CdInAlO4 [R3m], (11-20) surface, 5.0 Å film
functional: PBE
electron affinity: 4.68 eV

GaAl2As3 [I-4m2], (100) surface, 10.0 Å film
functional: r2SCAN
electron affinity: 4.42 eV

InGaSeTe, neutral Te vacancy in a sheet, 36-atom cell
functional: PBEsol
remark: doubtful
electron affinity: 4.30 eV

wurtzite SeZn [P63mc], (11-20) surface, d_slab = 10.1 Å
functional: revPBE+D3(BJ)
electron affinity: 3.70 eV
experiment: SeZn (F-43m): electron affinity 4.09 eV (approximate value)

YNbO4 [P2/c], (001) surface, 10.5 Å film
functional: RPBE
electron affinity: 3.33 eV

GaAlNP [P3m1], (11-20) surface, 6.9 Å film
functional: LDA
electron affinity: 3.80 eV

Ga2SeS [P3m1], sheet, 1 layer
functional: PBE+D3
remark: doubtful
electron affinity: 3.59 eV

m-HfO2, (001) surface, d_slab = 7.9 Å
functional: HSE06@PBE
electron affinity: 2.33 eV
experiment: HfO2 (phase not stated): electron affinity 2.7 eV

tetradymite-type Bi2Se2Te, sheet, layer count 3
functional: LDA
electron affinity: 5.13 eV

WS2, neutral W vacancy in a sheet, 36-atom cell
functional: PBE
electron affinity: 5.36 eV

PdPtSe4 [P21/c], (010) surface, d_slab = 8.9 Å
functional: PBE
electron affinity: 4.44 eV

Si [C2/m], (110) surface, 6.5 Å thick hydrogen-passivated film
functional: r2SCAN
electron affinity: 3.00 eV

MoOS3W, sheet
functional: PBEsol
remark: doubtful
electron affinity: 4.38 eV

ordered Ge0.5Si0.5O2 [P-421m], (100) surface, d_slab = 8.6 Å
functional: LDA
electron affinity: 5.76 eV

ordered Cd0.5Zn0.5S, (11-20) film, around 8 Å in thickness, indices relative to the ordered structure's axes, outermost S exchanged for Se
functional: PBEsol
electron affinity: 3.92 eV

ordered In0.5Al0.5P [R3m], (11-20) surface, d_slab = 6.0 Å
functional: r2SCAN
electron affinity: 4.74 eV

BrCrS, sheet
functional: PBEsol
electron affinity: 5.25 eV

orthorhombic PdS2 [Pbca], sheet, layer count 1
functional: r2SCAN
electron affinity: 4.51 eV

PbO [P4/nmm], sheet, 1 layer
functional: rVV10
electron affinity: 2.25 eV

ordered Zr0.5Ti0.5O2 [Pmn21], (100) surface, d_slab = 7.8 Å
functional: PBE
electron affinity: 3.49 eV

zinc-blende MgO, (110) surface, d_slab = 8.2 Å
functional: PBE
electron affinity: 2.70 eV
experiment: MgO (Fm-3m): electron affinity 0.85 eV

cubic Cs2I6Zr, (111) surface, d_slab = 20.0 Å
functional: PBE
electron affinity: 3.65 eV

ordered In0.5Ga0.5P [P3m1], (11-20) surface, d_slab = 6.0 Å
functional: r2SCAN+D3(BJ)
electron affinity: 4.38 eV

ordered Na0.5Li0.5Cl [R-3m], (11-20) surface, d_slab = 7.5 Å
functional: HSE06@PBE
electron affinity: 1.51 eV

AsBi2SbSeTe5 [Pm], sheet, layer count 2
functional: PBE+D3(BJ)
remark: doubtful
electron affinity: 4.51 eV

cristobalite-like GeSe2 [I-42d], (110) surface, d_slab = 6.1 Å
functional: PBEsol
electron affinity: 4.29 eV

CuPt-ordered Ga0.5Al0.5As, (11-20) surface, d_slab = 4.0 Å
functional: BLYP
electron affinity: 3.23 eV

Bi2Sb2Se3TeS2 [Pm], sheet, 1 layer
functional: PBE+D3(BJ)
remark: doubtful
electron affinity: 4.93 eV

AgGe2InO6 [R-3], (11-20) surface, d_slab = 10.4 Å
functional: LAK
electron affinity: 5.46 eV

LaO3Y [P-3m1], (11-20) surface, d_slab = 7.5 Å
functional: PBE
electron affinity: 1.27 eV

O5V2, (010) film, ~12 Å thick, outermost O replaced by Se
functional: HSE06
electron affinity: 5.13 eV

Ag2BaS4Sn [I222], (001) surface, d_slab = 4.2 Å
functional: HSE06@PBE
electron affinity: 3.50 eV